When an isolated neutral Ca–V atom pair (state: lowest found, energy reference: free atoms) is calculated with scalar-relativistic LDA (remark: not checked against measurements), the interaction energy (0.2 Å apart) is 8799.7 eV, the interaction energy (0.25 Å apart) is 5530.2 eV, the interaction energy (0.3 Å apart) is 3622.3 eV, the interaction energy (0.35 Å apart) is 2449.7 eV, the interaction energy (0.4 Å apart) is 1704.4 eV and the interaction energy (0.45 Å apart) is 1225.3 eV.
We ran HISS on interstitial K in α-quartz SiO2 (P3221) (net spin 0 μB at charge +1 and 1 μB at charge 0) (remark: one charge is never the lowest (negative U); one vibration describes it poorly; such values missed their lab check) and found that its Huang Rhys factor (charge +1, from the geometry of charge 0) is 150, its effective phonon energy (charge +1, along the +1/0 configuration coordinate) is 22 meV, its effective phonon energy (charge 0, along the +1/0 configuration coordinate) is 25 meV and its emission width at 0 K (hole capture at charge 0) is 0.69 eV.
We ran HSE06 hybrid DFT on near-interface Mg_Ga with added H in a-SiO₂/a-InGaZnO₄ (model 2) (within non-crystalline InGaZnO₄, 3.9 Å from interface no. 1) (remark: one site in one model) and found that its net spin moment (charge state 0) is 0.00 μB.
We ran r2SCAN+rVV10 on a single Cu adatom on bare Si(100), with buckled dimers (p(2×2)) (remark: the adatom is metastable, as it's lower once it enters or rearranges the surface) and found that its distance to the nearest Si atom (at its lowest site) is 2.24 Å, its height above the clean surface's outermost atom (at its lowest site) is 0.87 Å, its Bader charge (at its lowest site) is -0.04 e and its magnitude of its Hirshfeld spin moment (at its lowest site) is 0.02 μB.
We ran r2SCAN + defect scattering theory on off-center B_Rh in orthorhombic RhSi (rhodium monosilicide) (Pnma, #62) (remark: not checked against measurements; only the initial slope, as a whole at.% may add far less) and found that its residual resistivity in the dilute limit (averaged over directions) is 162 μΩ cm per at.%, its residual resistivity in the dilute limit (along a) is 354 μΩ cm per at.%, its residual resistivity in the dilute limit (along b) is 34.8 μΩ cm per at.% and its residual resistivity in the dilute limit (along c) is 97.4 μΩ cm per at.%.
When electron-impact ion-pair formation from gas-phase AlCl₃ giving AlCl₂⁺ and Cl⁻ is calculated with CCSD(T)//ωB97X-D3(BJ) (remark: not checked against measurements), the thermochemical threshold energy at 0 K is 9.27 eV.
We ran HSE06 on r2SCAN geometries on an O atom (bonded to 2 In and 2 Zn; to 2 In and 1 Zn without the defect; 3.69 Å from the defect) at interstitial H (charge +1; as a hydroxyl; nearest metals In at 2.6 Å, In at 2.6 Å, In at 2.7 Å, Ga at 2.8 Å and Ga at 2.8 Å) in low-density a-InGaZnO₄ model with ρ = 5.53 g·cm⁻³ (remark: such values missed their lab check; a learned potential made the glass; includes a lasting rearrangement of the glass) and found that its quadrupole coupling C_Q of ¹⁷O is -3.81 MHz.
We ran rev-vdW-DF2 with HSE06 band edges on F(O) in rutile titanium(IV) oxide (P4₂/mnm, #136) (atoms exchanged with reservoirs of the pure elements) (remark: not checked against measurements) and found that its formation energy with Fermi level in mid gap is -1.61 eV and its most stable charge with Fermi level in mid gap is 1 e.
When N(Ge) in tetragonal ordered Ge₀.₂₅Si₀.₇₅ (P4̄m2, #115) (ordered phase of the alloy) is calculated with DD-RSH-CAM (remark: this method missed its lab check on levels), the zero phonon line (electron capture at charge +1) is 0.63 eV, the relaxation energy (electron capture at charge +1) is 0.36 eV, the mean phonon energy (electron capture at charge +1) is 13 meV, the lower bound on the Huang Rhys factor (electron capture at charge +1) is 27.9 and the classical barrier to nonradiative capture (electron capture at charge +1) is 0.05 eV.
We ran HISS on v(Ge) in germanium-I (N↑ − N↓ equivalent to 1 μB at q = -1 and 2 μB at q = -2, higher-lying local minimum at q = -1) (remark: the spin is unsure; such values missed their lab check) and found that its relaxation energy (charge -1, from the geometry of charge -2) is 0.11 eV, its Huang Rhys factor (charge -1, from the geometry of charge -2) is 10, its effective phonon energy (charge -1, along the -1/-2 configuration coordinate) is 11 meV, its relaxation energy (charge -2, from the geometry of charge -1) is 0.12 eV, its Huang Rhys factor (charge -2, from the geometry of charge -1) is 11 and its effective phonon energy (charge -2, along the -1/-2 configuration coordinate) is 12 meV.
We ran PBEsol on r2SCAN geometries on the recoil ejection of HfF from the surface of initially bare monoclinic HfO2(-111), then modified (O replaced by 2 F: 0.8 per nm²) (kick along the outward normal to the group HfF as a whole with ligands that it shared with its neighbours, which has 5 Hf-O, 1 Hf-F and 1 F-Hf bonds to the surface and whose Hf lies 1.23 Å below the highest atom, 1.31 nm² cell at 0 K) (remark: not checked against measurements) and found that its frozen-atom removal energy (to take neutral HfF far away with every atom frozen) is 21.65 eV.
We ran HSE06 (partly with r2SCAN force constants) + T-matrix and Boltzmann transport on Nb(Zn) in zincite (zinc monoxide) (q = +3, defect density 1×10²⁰ cm⁻³, without phonon-carrier scattering) (remark: the same calculation in r2SCAN missed its lab check on dopants that give free carriers; the defect's scattering is probably a little low; the change in the bonds probably reaches beyond the atoms calculated; the longest shear waves are probably too slow) and found that its mean phonon-defect scattering rate (0.5 THz) is 0.21 ns⁻¹ and its mean phonon-defect scattering rate (1 THz) is 2.2 ns⁻¹.
When a freestanding 3.07 nm thick membrane with (111) surface orientation, made of cubic CoSi₂ (cobalt disilicide) (Fm3̄m, #225) (30-atomic-layer slab, both surfaces Si-terminated, unrelaxed spacing of 0.77 Å to the subsurface Co layer, ordered H adlayer (8.2 atoms/nm²) on the top surface, T = 300 K, transport along [12̄1]) is calculated with r2SCAN meta-GGA (remark: not checked against measurements), the ballistic conductance per width is 27.3 G₀/nm, the ballistic conductance per cross-sectional area is 0.690 ×10¹⁵ S/m², the ratio to the bulk's ballistic conductance per area is 0.850, the ratio to the bulk's conductivity (at the same constant relaxation time) is 0.723 and the ratio to the clean film's ballistic conductance (along the same crystal direction) is 0.907.
When interstitial O at the asymmetric 64° grain boundary (8 -9 1 12)/(3 2 -5 -18) in hcp Ru (site ranked 2 of 159 from the most stable by a learned potential, 0.8 solute atoms per nm²) is calculated with RPBE (remark: not checked against measurements), the segregation energy from its most stable site in bulk Ru (negative if bound) is -2.34 eV.
When the dissociation of adsorbed CHC into adsorbed C2 and H on Mo(110) is calculated with r2SCAN+rVV10//rev-vdW-DF2 (remark: the same calculation in rev-vdW-DF2 missed its lab check), the activation barrier from the adsorbed reactant is 1.02 eV.
We ran r2SCAN ΔSCF on a Ga atom (neighbours O at 1.85, 1.86 and 1.93 Å; H at 1.54 Å; nearest metal Ga at 2.86 Å; 1.54 Å from the defect) at interstitial H (charge -1; as H on metal; nearest metals Ga at 1.5 Å, Ga at 2.7 Å, In at 2.8 Å, Ga at 3.0 Å and Ga at 3.0 Å) in non-crystalline In–Ga–Zn oxide with [In]:[Ga]:[Zn] = 1:2:1 (remark: not checked against measurements; a learned potential made the glass; usually not the lowest form at this charge; includes a lasting rearrangement of the glass; without the cell's charged background, about 0.2 eV higher per unit of positive charge) and found that its core-level Ga 2p binding-energy shift (relative to its element's mean in the defect-free film) is -0.59 eV.
We ran DD-r2SCAN on the v(O)–v(O) center in rutile germanium(IV) oxide (P4₂/mnm, #136) (lowest-energy configuration for each charge state) (remark: not checked against measurements) and found that its relaxation volume (charge +2, Fermi level at the valence band top) is 3.1 Å³, its relaxation volume (charge +2, Fermi level at the conduction band bottom) is 19.8 Å³, its slope of the formation energy with tensile biaxial strain in the (001) plane (charge +2, Fermi level at the valence band top) is -225 meV/% and its slope of the formation energy with tensile strain under uniaxial stress along [100] (charge +2, Fermi level at the valence band top) is -59 meV/%.
When one additional C atom incorporated in an amorphous Ta₂N matrix (in one cell, at the highest saddle of the easiest endless path, with nearby atoms Ta 2.01, Ta 2.02, Ta 2.21, Ta 2.25, Ta 2.51 Å away) is calculated with r2SCAN meta-GGA (remark: a learned potential made the glass), the Bader charge of C is -1.74 e, the rough partial volume of C is 9.6 Å³ and the largest displacement of a host atom (one of Ta) is 0.42 Å.
We ran scalar-relativistic LDA on an isolated neutral N–Tc atom pair (unrestricted formalism, lowest electronic state obtained) (remark: unlike r2SCAN's) and found that its net number of unpaired spins (0.15 Å apart) is 0.00 and its net number of unpaired spins (1 Å apart) is 0.00.
We ran B3LYP-D4/C-PCM with no outer waters on [In(NH₃)₃(OH)(H₂O)₂]²⁺ dissolved in water (octahedral coordination, spin singlet) and found that its highest harmonic wavenumber is 3814 cm-1.
We ran r2SCAN with HSE06 band edges on Cr(Al) in alpha-aluminum(III) oxide (R3̄c, #167) (remark: less sure for a partly filled d or f shell; a charge may not be stable; the host's gap may be too narrow; this method missed its lab check) and found that its transition level above valence band (-1/-2) is 7.85 eV and its transition level below conduction band (-1/-2) is 0.26 eV.
When (dimethylamino)trimethylsilane adsorbed on W(110) surface covered by half a monolayer of oxygen on triply coordinated sites in a (2×1) pattern (surface cell area 1.13 nm², p = 10 Pa) is calculated with transition-state theory on optB88-vdW//r2SCAN+rVV10 (remark: not checked against measurements), the log10 of the equilibrium fractional coverage by the intact molecule, ignoring reactions (250 °C) is -5.9.
When an In atom (with a share of the trapped electrons; neighbours O at 2.08, 2.10 and 2.12 Å; nearest metal In at 2.90 Å; 3.64 Å from the defect) at interstitial H (charge -1; as a hydroxyl; nearest metals Ga at 2.3 Å, In at 2.6 Å, Ga at 2.7 Å, In at 3.0 Å and Ga at 3.5 Å) in amorphous In-Ga oxide (In:Ga = 2:1) is calculated with HSE06 ΔSCF on r2SCAN geometries (remark: not checked against measurements; a learned potential made the glass; it may ionize in a larger cell; metals trap two of the electrons, and in HSE06 such forms are almost never as stable as charge +1; includes a lasting rearrangement of the glass; without the cell's charged background, about 0.2 eV higher per unit of positive charge), the core-level In 3d binding-energy shift (relative to its element's mean in the defect-free film) is -1.10 eV.
We ran RPBE ΔSCF on r2SCAN+rVV10 geometries on an O atom (in OH; bonded to H, and to 3 Cu of the surface) of reacted H2O2 (split into 2 × OH (on Cu)) on adsorbate-free Cu(111) (areal coverage of 1.14 per square nanometer) (remark: other products may be lower) and found that its core-level O 1s binding energy (from the Fermi level, calibrated to one measured line) is 531.17 eV.
When the reaction Rh(C2H4)2(Cp)* → Rh(cyclo[CCHCHCHCH])(C2H4)2* + H* on Rh(111) precovered with 1.3 (Cp) per nm² (simulation cell of 1.57 nm² in the surface plane) is calculated with harmonic transition-state theory on rev-vdW-DF2 (remark: this method missed its lab check on clean surfaces' barriers; may be too fast, as any rise to the separated fragments isn't counted), the log10 of the forward rate constant in s⁻¹ (200 °C) is 8.8, the log10 of the forward rate constant in s⁻¹ (300 °C) is 9.5 and the log10 of the forward rate constant in s⁻¹ (400 °C) is 10.1.
When the reactant complex of the gas-phase oxidative addition NbCp(CO)3 + HCl → NbHCpCl(CO)3 (singlet) is calculated with PW6B95-D3(BJ)//ωB97X-D3(BJ) (remark: not checked against measurements), the enthalpy at 298 K relative to the separated reactants is -52.4 kJ/mol.
When the reaction CHOH* → COH* + H* on Co(0001) is calculated with rev-vdW-DF2 (remark: not checked against measurements), the reaction energy (each species adsorbed separately) is -0.72 eV.
We ran TASK on a vacant O site with NH introduced, near the interface of amorphous HfO₂ on amorphous In₂O₃ (within non-crystalline HfO₂, 1.0 Å from interface no. 1) (remark: one site in one model; the passivant doesn't stay bonded at the defect; the same calculation in HSE06 missed its lab check) and found that its transition level above valence band of amorphous In2O3 (+1/0) is 0.58 eV.
When gaseous GeH2(OMe2) (name: (dimethyl ether)dihydridogermanium) is calculated with binary-encounter-Bethe (BEB) theory on Hartree-Fock orbitals with an ωB97M-V threshold (remark: not checked against measurements), the peak total electron-impact ionization cross section is 11.8 Å² and the electron energy at the peak of the ionization cross section is 67 eV.
We ran DD-r2SCAN on As on N's site in β-Si3N4 (P63/m) (on the N site with 3 Si neighbours at a mean 1.73 Å, net spin 0 μB at charge +2 and 1 μB at charge +1) (remark: one charge is never the lowest (negative U); such values missed their lab check) and found that its relaxation energy (charge +2, from the geometry of charge +1) is 1.33 eV, its Huang Rhys factor (charge +2, from the geometry of charge +1) is 30, its effective phonon energy (charge +2, along the +2/+1 configuration coordinate) is 39 meV, its relaxation energy (charge +1, from the geometry of charge +2) is 1.97 eV, its Huang Rhys factor (charge +1, from the geometry of charge +2) is 75 and its effective phonon energy (charge +1, along the +2/+1 configuration coordinate) is 24 meV.
When a rearranged form of fluorinated monoclinic ZrO2(-111), with F, after replacing 0.8 O per nm² by 2 F each (1.33 nm² cell) is calculated with r2SCAN+rVV10 (remark: a rebuilt layer, which a real surface needn't reach; from a provisional projection), the mean ICOHP of the intact back bonds to F, O before the modification (surface Zr bonded to 1 F of the added atoms) is -3.73 eV and the mean ICOHP of the intact back bonds to F, O after the modification (surface Zr bonded to 1 F of the added atoms) is -3.82 eV.
When wurtzite AlN with 50% In on the cation sublattice (zero external stress, random alloy modelled by one Al₂₄In₂₄N₄₈ SQS) is calculated with DFT-LDA (remark: the same calculation in r2SCAN+rVV10 missed its lab check), the optical permittivity perpendicular to c is 5.89 and the optical permittivity along c is 6.16.